[rev-vdW-DF2] Ge₂ZrF₈ (C2/m) (remark: doubtful): effective mass of electrons = 1.34 mₑ
[SCAN] Li2GeF6 (P321): effective mass of electrons = 0.82 mₑ
[DFT (LDA)] SnSi₅Ge₆ (C222): effective mass of electrons = 0.27 mₑ
[DFT-PBEsol] cubic BaTiO3 (Pm-3m), -2.4% biaxial strain in the (001) plane, other dimensions held: effective mass of electrons = 0.55 mₑ; vs expt.: BaTiO3 (P4mm): electron mass 6.5 m_e (n-type)
[vdW-DF-cx] SbIn₃Te₆ (P2₁/m): effective mass of electrons = 0.26 mₑ
[HSE06+D3(BJ)] C₆H₆O₇ (P2₁2₁2₁), 1 GPa (remark: doubtful): effective mass of electrons = 4.60 mₑ
[optB88-vdW] spinel CdIn2O4 (Fd-3m), at 4 GPa: effective mass of electrons = 0.17 mₑ
[DFT-r2SCAN] CaHgPH (P63mc): effective mass of electrons = 0.21 mₑ
[DFT-r2SCAN] CaSnTi2O6 (P4mm) (remark: doubtful): effective mass of electrons = 0.99 mₑ
[DFT-PBEsol] CsSbF₄ (C2), fixed CsAsF₄ cell: effective mass of electrons = 1.28 mₑ
[DFT-PBEsol] LaCa₂PO₆ (P2₁/c): effective mass of electrons = 1.00 mₑ
[DFT-r2SCAN] VGaO₄ (Pnc2) (remark: doubtful): effective mass of electrons = 2.21 mₑ
[DFT-r2SCAN] ordered CdS₀.₆Te₀.₄ (Imm2): effective mass of electrons = 0.11 mₑ
[DFT-HSE06] Li3NbSeTe3 (R3m): effective mass of electrons = 1.35 mₑ
[BEEF-vdW] LuKTe₂ (R3̄m): effective mass of electrons = 0.49 mₑ
[vdW-DF2] C5H10N2O5 (C2/c): effective mass of electrons = 6.29 mₑ
[DFT (LDA)] SiCl₄ (I4̄3m), 1 GPa: effective mass of electrons = 2.99 mₑ
[DFT-r2SCAN] Au₂CaSiS₄ (I222): effective mass of electrons = 0.29 mₑ
[SCAN+rVV10] C₂₀H₈S₂ (P2₁/c), 1.5 GPa (remark: doubtful: the result may have an error that comes from the set-up or the analysis): effective mass of electrons = 7.21 mₑ
[MS2] TlSrO₆Cl (P312): effective mass of electrons = 0.43 mₑ
[DFT-PBEsol] PbNb₂O₆ (C2/c): effective mass of electrons = 1.71 mₑ
[DFT-PBEsol] Nb₆Ti₇Li₂O₃₀ (P3), under uniaxial strain of -1.5% in the [11̄00] direction (remark: doubtful): effective mass of electrons = 2.01 mₑ
[HLE17] AuNa₂K₃O₂Te (P4̄m2): effective mass of electrons = 0.66 mₑ
[r²SCAN+D3(BJ)] C2H18CdN2O12S2 (P-1), at 0.5 GPa: effective mass of electrons = 0.83 mₑ